According to HSEsol, the (001) surface of V2Rh3 in Immm (13.7-Å-thick slab) has a work function of 4.00 eV. At the r2SCAN+SOC level, the (110) surface of Zr3Au in P4/mmm (11.3-Å-thick slab) shows a work function of 3.84 eV. According to r²SCAN, the (101) surface of Ca5Pd4Ag in P4/mmm (13.7-Å-thick slab) has a work function of 3.38 eV. At the LDA level, the (001) surface of CmAs in Fm-3m (14.5-Å-thick slab) shows a work function of 4.13 eV. According to vdW-DF3-opt2, a two-dimensional structure of Hf3Te2 in I4/mmm (3-layer) has a work function of 4.25 eV. At the HSE06 level, the (0001) surface of IrPt3Sb8 in R-3 (3.7-Å-thick slab) shows a work function of 4.66 eV. According to PBEsol, the (101) surface of WGe2 in I4/mmm (15.3 Å film) has a work function of 4.86 eV. According to r²SCAN, the (100) surface of Ca2Pt2Ge in Fdd2 (4.9 Å film) has a work function of 3.54 eV. According to optB86b-vdW, the (11-20) surface of NiPtBi2 in P-3m1 (10.7-Å-thick slab) has a work function of 4.45 eV. According to PBEsol, the (001) surface of YWN2 in Pnma (15.6-Å-thick slab) has a work function of 4.39 eV. At the PBEsol level, the (001) surface of HfZrCoAs in P2_1/m (14.0-Å-thick slab) shows a work function of 2.80 eV. According to HSE06, the (110) surface of Hf5Mn4Ru in P4/mmm (4.4-Å-thick slab) has a work function of 4.13 eV. At the r2SCAN+D3(BJ)+SOC level, the (10-10) surface of NbIrIn in P-62m (20.0-Å-thick slab) shows a work function of 4.43 eV. According to WC, the (100) surface of Sc4TiSb5 in I4/mmm (8.1-Å-thick slab) has a work function of 3.95 eV. At the PBEsol level, the (110) surface of NbPtSi in Pnma (6.6-Å-thick slab) (remark: doubtful: this method may have relaxed the cell to another structure than the given one) shows a work function of 4.44 eV. According to BEEF-vdW, the (10-11) surface of Ag7In6 in R-3m (14.4-Å-thick slab) has a work function of 4.32 eV.